Cr4Hf2Ge5 (Ibam), neutral Hf vacancy, 44-atom cell by GGA-PBEsol (remark: doubtful) → mean outward relaxation of the nearest neighbours around the defect -0.061 angstrom, maximum displacement of a host atom from its unrelaxed position 0.453 angstrom
(100) tetragonal PtPd3 surface (I4/mmm), 3.9 Å film by r2SCAN+SOC → γ_surf 1.81 J/m2